Simulation summary

## cubic Co3MnS4 in No. 215
r2SCAN results
on-site magnetic moment m_Co: 2.17 μB
on-site magnetic moment m_Mn: -3.20 μB
on-site magnetic moment m_S: 0.10 μB

## tetragonal PaMo4O12 in No. 139
r2SCAN+U results
on-site magnetic moment m_Pa: 0.16 μB
on-site magnetic moment m_Mo: 0.75 μB

## monoclinic YbNbO4 (ytterbium niobate) in No. 15
r2SCAN results
on-site magnetic moment m_Yb: 0.94 μB

## orthorhombic Ca3CoAl4O10 in No. 29
r2SCAN+U results
on-site magnetic moment m_Co: 2.45 μB

## HfNi14Ga in P4/mmm
r2SCAN results
on-site magnetic moment m_Hf: -0.09 μB

## tetragonal TiNi15Al4 in No. 123
r2SCAN results
on-site magnetic moment m_Ti: -0.10 μB

## monoclinic Rb2CaUS4 in No. 10
r2SCAN+rVV10 results
on-site magnetic moment m_U: 1.91 μB

## hexagonal Rb3EuSi2O7 in No. 194
r2SCAN results
on-site magnetic moment m_Eu: 5.95 μB

## Ba3MgPt2O9 in P-3m1
r2SCAN results
on-site magnetic moment m_Pt: 0.31 μB

## orthorhombic Ba2MnInSe5 in No. 36
r2SCAN+rVV10 results
on-site magnetic moment m_Mn: 3.84 μB

## Li2ScNpF8 in C2
r2SCAN results
on-site magnetic moment m_Np: 3.45 μB

## hexagonal Ag5Cu3F12 in No. 189
r2SCAN results
on-site magnetic moment m_Cu: 0.91 μB